cubic boron nitride, nitrogen-on-boron antisite (N_B), charge +1, spin 1/2, about C3v symmetry, nucleus: B with 4 N at 1.54 to 1.63 Å, 3.12 Å from the atom with the most spin, mean of 6 alike
functional: hybrid DFT (HSE06)
remark: in a test radical the isotropic part was over 25% off the all-electron value
isotropic component of the boron-11 hyperfine interaction: 0.71 MHz
axial part b of the boron-11 hyperfine tensor (where A∥ = a + 2b): 0.84 MHz